Computed values

When CaAg3Ga2 (Cmmm) (-1% biaxial strain in the (001) plane) is calculated with HISS, the calculated band-gap energy is 0.0 eV.